First-principles data

According to DFT-HSE06, a nickel atom occupying a titanium lattice site in anatase TiO2 in I41/amd, No. 141 (charge +2, spin 1, about C2 symmetry, nucleus: O with 1 Ni at 1.84 Å and 2 Ti at 1.98 to 1.99 Å, 2.59 Å from the atom with the most spin, mean of 2 alike) (remark: a lower, rearranged state exists) has a ¹⁷O principal hyperfine coupling constant (smallest in magnitude) of 0.53 MHz, an intermediate-magnitude principal value of the ¹⁷O hyperfine tensor of 4.62 MHz, a ¹⁷O HFC principal value Aii (greatest in magnitude) of -6.96 MHz and a core spin-polarisation contribution to A_iso(¹⁷O) of 0.66 MHz. According to DFT-HSE06, a hafnium–tin defect pair (Hf_Si–Sn_Si) in alpha-quartz SiO2 in P3221, No. 154 (charge -1, spin 1/2, about C1 symmetry, nucleus: O with 1 Si at 1.58 Å and 1 Sn at 2.02 Å, 2.02 Å from the atom with the most spin) (remark: a lower, rearranged state exists) has a ¹⁷O principal hyperfine coupling constant (smallest in magnitude) of -97.7 MHz, an intermediate-magnitude principal value of the ¹⁷O hyperfine tensor of -97.9 MHz, a ¹⁷O HFC principal value Aii (greatest in magnitude) of -173 MHz and a core spin-polarisation contribution to A_iso(¹⁷O) of 19.3 MHz. At the DFT-HSE06 level, Ca on Hf's site next to a vacancy of O in monoclinic HfO2 in P21/c (charge -1, spin 1/2, on the O site with 3 Hf at a mean 2.08 Å, about C1 symmetry, nucleus: O with 3 Hf at 2.04 to 2.18 Å, 3.73 Å from the atom with the most spin) shows a ¹⁷O principal hyperfine coupling constant (smallest in magnitude) of -6.10 MHz, an intermediate-magnitude principal value of the ¹⁷O hyperfine tensor of -6.62 MHz, a ¹⁷O HFC principal value Aii (greatest in magnitude) of -10.5 MHz and a core spin-polarisation contribution to A_iso(¹⁷O) of 0.67 MHz. According to DFT-HSE06, an iron–sulfur defect pair (Fe_Ga–S_O) in beta-Ga2O3 (charge 0, spin 5/2, on the O site with 3 Ga at a mean 1.91 Å and the Ga site with 6 O at a mean 2.00 Å, about C1 symmetry, nucleus: O with 3 Ga at 1.88 to 2.10 Å and 1 Fe at 2.10 Å, 2.1 Å from the atom with the most spin) has a ¹⁷O principal hyperfine coupling constant (smallest in magnitude) of -7.05 MHz, an intermediate-magnitude principal value of the ¹⁷O hyperfine tensor of -7.50 MHz, a ¹⁷O HFC principal value Aii (greatest in magnitude) of -16.7 MHz and a core spin-polarisation contribution to A_iso(¹⁷O) of 2.28 MHz. According to DFT-HSE06, Cu on Zn's site next to Li on Zn's site in wurtzite ZnO in P63mc (charge 0, spin 1, about Cs symmetry, nucleus: O with 1 Cu at 1.92 Å and 3 Zn at 1.98 to 2.00 Å, 1.92 Å from the atom with the most spin) has a ¹⁷O principal hyperfine coupling constant (smallest in magnitude) of 3.43 MHz, an intermediate-magnitude principal value of the ¹⁷O hyperfine tensor of -7.71 MHz, a ¹⁷O HFC principal value Aii (greatest in magnitude) of -9.19 MHz and a core spin-polarisation contribution to A_iso(¹⁷O) of 6.88 MHz. According to DFT-HSE06, a gallium atom occupying a zirconium lattice site in monoclinic ZrO2 (charge +2, spin 3/2, about C1 symmetry, nucleus: O with 3 Zr at 2.06 to 2.14 Å, 4.72 Å from the atom with the most spin) (remark: a lower, rearranged state exists) has a ¹⁷O principal hyperfine coupling constant (smallest in magnitude) of 0.52 MHz, an intermediate-magnitude principal value of the ¹⁷O hyperfine tensor of 0.72 MHz, a ¹⁷O HFC principal value Aii (greatest in magnitude) of -10.2 MHz and a core spin-polarisation contribution to A_iso(¹⁷O) of 3.07 MHz. At the DFT-HSE06 level, Hg on Sn's site in rutile SnO2 in P42/mnm (charge +1, spin 1/2, about C2h symmetry, nucleus: O with 1 Hg at 2.05 Å and 2 Sn at 2.09 to 2.13 Å, 2.65 Å from the atom with the most spin, mean of 2 alike) shows a ¹⁷O principal hyperfine coupling constant (smallest in magnitude) of 0.49 MHz, an intermediate-magnitude principal value of the ¹⁷O hyperfine tensor of 0.77 MHz, a ¹⁷O HFC principal value Aii (greatest in magnitude) of -23.4 MHz and a core spin-polarisation contribution to A_iso(¹⁷O) of 6.46 MHz. At the DFT-HSE06 level, a zirconium vacancy in ZrSiO4 in I41/amd, No. 141 (charge -1, spin 1/2, about C1 symmetry, nucleus: O with 1 Si at 1.63 Å and 2 Zr at 2.13 to 2.34 Å, 2.76 Å from the atom with the most spin) (remark: this charge is never the stable one; the state is in doubt) shows a ¹⁷O principal hyperfine coupling constant (smallest in magnitude) of -0.68 MHz, an intermediate-magnitude principal value of the ¹⁷O hyperfine tensor of -0.82 MHz, a ¹⁷O HFC principal value Aii (greatest in magnitude) of -17.4 MHz and a core spin-polarisation contribution to A_iso(¹⁷O) of 4.34 MHz. According to DFT-HSE06, a lanthanum–silicon defect pair (La_Al–Si_Al) in sapphire (Al2O3) (charge 0, spin 1/2, about C1 symmetry, nucleus: O with 2 Al at 1.71 to 1.80 Å and 1 La at 2.09 Å, 2.35 Å from the atom with the most spin) (remark: this charge is never the stable one) has a ¹⁷O principal hyperfine coupling constant (smallest in magnitude) of -87.8 MHz, an intermediate-magnitude principal value of the ¹⁷O hyperfine tensor of -88.1 MHz, a ¹⁷O HFC principal value Aii (greatest in magnitude) of -131 MHz and a core spin-polarisation contribution to A_iso(¹⁷O) of 10.1 MHz. According to DFT-HSE06, Ni on Y's site in cubic Y2O3 in Ia-3 (charge -2, spin 1/2, on the Y site with 6 O at a mean 2.28 Å, about C1 symmetry, nucleus: O with 1 Ni at 2.01 Å and 3 Y at 2.22 to 2.31 Å, 2.01 Å from the atom with the most spin) has a ¹⁷O principal hyperfine coupling constant (smallest in magnitude) of -4.92 MHz, an intermediate-magnitude principal value of the ¹⁷O hyperfine tensor of -6.10 MHz, a ¹⁷O HFC principal value Aii (greatest in magnitude) of -13.4 MHz and a core spin-polarisation contribution to A_iso(¹⁷O) of 0.48 MHz. At the DFT-HSE06 level, a hafnium–vacancy defect pair (Hf_La–V_O) in hexagonal La2O3 in P-3m1, No. 164 (charge -2, spin 3/2, on the O site with 4 La at a mean 2.39 Å, about C3v symmetry, nucleus: O with 4 La at 2.35 to 2.42 Å, 2.39 Å from the atom with the most spin, mean of 6 alike) (remark: the ground state is unsure) shows a ¹⁷O principal hyperfine coupling constant (smallest in magnitude) of -0.21 MHz, an intermediate-magnitude principal value of the ¹⁷O hyperfine tensor of 0.60 MHz, a ¹⁷O HFC principal value Aii (greatest in magnitude) of -1.92 MHz and a core spin-polarisation contribution to A_iso(¹⁷O) of 0.63 MHz. At the DFT-HSE06 level, a rhodium atom occupying a titanium lattice site in tetragonal SrTiO3 in I4/mcm, No. 140 (charge 0, spin 1/2, about C1 symmetry, nucleus: O with 2 Ti at 1.88 to 2.03 Å and 2 Sr at 2.65 to 2.69 Å, 4.25 Å from the atom with the most spin) (remark: some of the distortion may be the host's own) shows a ¹⁷O principal hyperfine coupling constant (smallest in magnitude) of 0.30 MHz, an intermediate-magnitude principal value of the ¹⁷O hyperfine tensor of 0.34 MHz, a ¹⁷O HFC principal value Aii (greatest in magnitude) of -4.14 MHz and a core spin-polarisation contribution to A_iso(¹⁷O) of 1.17 MHz. At the DFT-HSE06 level, La on Zr's site next to a vacancy of O in HfZrO4 in Pc (polar orthorhombic phase, Hf and Zr in alternate (001) planes, charge 0, spin 1/2, on the O site with 1 Hf and 2 Zr at a mean 2.11 Å, about C1 symmetry, nucleus: O with 2 Zr at 2.13 to 2.27 Å and 2 Hf at 2.14 to 2.17 Å, 2.17 Å from the atom with the most spin) shows a ¹⁷O principal hyperfine coupling constant (smallest in magnitude) of -8.54 MHz, an intermediate-magnitude principal value of the ¹⁷O hyperfine tensor of -8.64 MHz, a ¹⁷O HFC principal value Aii (greatest in magnitude) of -11.8 MHz and a core spin-polarisation contribution to A_iso(¹⁷O) of 0.57 MHz. According to DFT-HSE06, La on Hf's site next to P on Si's site in HfSiO4 in I41/amd (charge -1, spin 1/2, about C1 symmetry, nucleus: O with 1 P at 1.67 Å and 2 Hf at 2.07 to 2.21 Å, 1.67 Å from the atom with the most spin) (remark: this charge is never the stable one) has a ¹⁷O principal hyperfine coupling constant (smallest in magnitude) of -108 MHz, an intermediate-magnitude principal value of the ¹⁷O hyperfine tensor of -110 MHz, a ¹⁷O HFC principal value Aii (greatest in magnitude) of -189 MHz and a core spin-polarisation contribution to A_iso(¹⁷O) of 19.9 MHz. According to DFT-HSE06, a nitrogen–vacancy defect pair (N_O–V_O) in B1 MgO (charge +2, spin 1/2, about C2 symmetry, nucleus: O with 6 Mg at 2.09 to 2.12 Å, 3.03 Å from the atom with the most spin, mean of 2 alike) has a ¹⁷O principal hyperfine coupling constant (smallest in magnitude) of 0.03 MHz, an intermediate-magnitude principal value of the ¹⁷O hyperfine tensor of 0.04 MHz, a ¹⁷O HFC principal value Aii (greatest in magnitude) of -8.18 MHz and a core spin-polarisation contribution to A_iso(¹⁷O) of 2.04 MHz.